Computed values

An O atom (bonded to 1 In and 3 Zn; 3.53 Å from the defect) at an O vacancy (charge 0; the missing O was bonded to 2 In and 2 Zn; nearest metals In at 1.8 Å, In at 2.2 Å, Zn at 2.5 Å and Zn at 2.6 Å) in InGaZnO4 (amorphous, low density, 5.24 g/cm³) was studied in r²SCAN (remark: such values missed their lab check; a learned potential made the glass; the sign means little, as η is near 1), where its nuclear quadrupole coupling constant C_Q of ¹⁷O equals 3.21 MHz and its electric-field-gradient (EFG) asymmetry η equals 0.90.